Simulation summary

1. Cu5GaO3S [I4/mmm]: r²SCAN+rVV10 net spin moment 0.00 Bohr magnetons per atom
2. monoclinic AuP2 [C2/c, #15]: r²SCAN+rVV10 net spin moment 0.00 Bohr magnetons per atom
3. monoclinic Os2LaNa3Si2O12 [P21, #4]: HSE net spin moment 0.00 Bohr magnetons per atom
4. SnGe2O5 [Cmmm]: r²SCAN+rVV10 net spin moment 0.00 Bohr magnetons per atom
5. monoclinic ZnAg2Sb [C2/m, #12]: r²SCAN+rVV10 net spin moment 0.00 Bohr magnetons per atom
6. orthorhombic RhBa3As3 [Cmcm, #63]: r²SCAN (remark: the magnetic order is undecided) net spin moment 0.00 Bohr magnetons per atom
7. rhombohedral ZrScYBaO6 [R3, #146]: r²SCAN net spin moment 0.00 Bohr magnetons per atom
8. monoclinic Ni2CoB2 [C2/m, #12]: r²SCAN net spin moment 0.00 Bohr magnetons per atom
9. Mn2CrO6 [P42/mnm]: r²SCAN net spin moment 0.00 Bohr magnetons per atom
10. monoclinic Rh3BiS6 [C2/m, #12]: r²SCAN+rVV10 net spin moment 0.00 Bohr magnetons per atom
11. ThFe2GeC [P4mm]: r²SCAN net spin moment 0.00 Bohr magnetons per atom
12. triclinic Cu5YS4 [P-1, #2]: r²SCAN+rVV10 net spin moment 0.00 Bohr magnetons per atom
13. orthorhombic ScNiSe [Pnma, #62]: r²SCAN+rVV10 (remark: the magnetic order is undecided) net spin moment 0.07 Bohr magnetons per atom
14. Ti2TaVN6 [Pmn21]: r²SCAN net spin moment 0.00 Bohr magnetons per atom
15. trigonal Y4O5 [P-3m1, #164]: r²SCAN net spin moment 0.00 Bohr magnetons per atom
16. tetragonal Hf3SiO8 [I-42m, #121]: r²SCAN net spin moment 0.00 Bohr magnetons per atom